{"compound": "GeIrSr", "space_group": "P4/nmm, No. 129", "method": "r²SCAN+rVV10", "layer thickness between outermost nuclei [Å]": 5.10, "layer strain when freed [%]": -0.3, "layer spacing in the crystal [Å]": 8.27, "shortest contact between layers [Å]": 4.30}
{"compound": "karrooite (MgO5Ti2)", "system": "O-site F (F_{O}), 4c site (0, 0.78, 0.25), most favorable growth conditions for this defect", "method": "r²SCAN with HSE06 band edges", "remark": "further charges may be stable", "formation energy with Fermi level in mid gap [eV]": -1.12}
{"compound": "AsInSe3", "space_group": "C2/m, No. 12", "system": "Se on the As site (Se_{As}), in the growth limit that most favours this defect", "method": "r²SCAN+rVV10 with HSE06 band edges", "remark": "further charges may be stable", "formation energy with Fermi level at valence band top (charge +1) [eV]": 0.65, "formation energy with Fermi level at valence band top (charge 0) [eV]": 0.49, "formation energy with Fermi level at valence band top (charge -1) [eV]": 1.02}
{"compound": "NaMn(CN)3", "space_group": "R-3", "system": "(01-12) surface, ending in N over NaC", "method": "r²SCAN", "outer atoms move out from slab middle (N) [Å]": 0.12}